- Si-terminated C54-TiSi2(111) with an adlayer of CH, surface cell area 1.36 nm²: rev-vdW-DF2 work function Φ at 0.7 nm⁻² 4.61 eV, average Bader charge per adsorbate at a coverage of 0.7 nm⁻² -1.78 e, work function Φ at 2.2 nm⁻² 4.50 eV, average Bader charge per adsorbate at a coverage of 2.2 nm⁻² -1.81 e, work function Φ at 4.4 nm⁻² 4.36 eV, average Bader charge per adsorbate at a coverage of 4.4 nm⁻² -1.82 e
- an adlayer of CHC on Ni/Si-terminated NiSi(111), 1.16 nm² cell: rev-vdW-DF2 (remark: the surface itself rearranges; lies above a mixture of thinner and denser layers in rev-vdW-DF2) work function Φ at 7.8 nm⁻² 3.95 eV, average Bader charge per adsorbate at a coverage of 7.8 nm⁻² -1.83 e